First-principles data

CaOF in C2/m by PBEsol -> static relative permittivity 9
NiHgC6N6 in Fm-3m by PBEsol -> static relative permittivity 5